monoclinic cupric dichromate in P2₁, element: Li by r²SCAN+U => mean binding energy of Li in the voids 3.86 eV per atom, mean voltage on filling with Li 3.86 V, swelling on filling with Li 5.8 %, Li atoms taken up per formula unit 1, energy above rivals once filled with Li 42 meV per atom
Pr2BeSb4 in P-4m2 by r²SCAN+rVV10 (remark: 4f levels left out) => mean binding energy of Li in the voids 0.82 eV per atom, swelling on filling with Li 6.5 %, mean voltage on filling with Li 0.82 V, energy above rivals once filled with Li 29 meV per atom, mean voltage of filling it with Li 0.82 V
triclinic AlCrVO₇ in P1̄, element: Li by r²SCAN => mean binding energy of Li in the voids 3.05 eV per atom, mean voltage on filling with Li 3.05 V, swelling on filling with Li -0.5 %, Li atoms taken up per formula unit 1, energy above rivals once filled with Li 70 meV per atom